{"formula": "amorphous InGaZnO4", "case": "reaction In-O + H2O → In-OH + H-O of one molecule with one In-O bond, at one 2.12 Å bond picked for a low transition state, with the attacked In bonded to 6 O, and the leaving O to 1 Zn and 2 In at angles of 116° and 138° to the bond, before the molecule comes", "xc": "r²SCAN+rVV10", "remark": "a learned potential made the glass", "Bader charge on In at the site of attack [e]": 1.94, "net Bader charge on the departing O [e]": -1.27}